DFT results

| compound | system | theory | remark | result |
|---|---|---|---|---|
| Al(C2H5)2Cl on the mixed aluminum/iridium-terminated IrAl (110) surface | - | rev-vdW-DF2 | this method missed its lab check | adsorption energy (negative if bound) -2.12 eV; formation energy (against Al(s), CH4(g), HCl(g) and H2(g)) -0.39 eV |
| otherwise H-passivated (111) surface of Si | band of the Si-Si stretch of SiH3 bonded to Si (mixed with the motion of the slab's own bonds; one mode per cell) at the reacting site after the step SiH4(g) → SiH3* + H* (at two neighbouring top atoms (bare Si and bare Si)), 1.2 nm² cell | r²SCAN+rVV10 | not checked against measurements; this method's intensities are noisy on Si and Ge, and weak ones by twofold or more; the product may have lower forms | infrared intensity (per cell, field normal to the surface) 0.1 km/mol |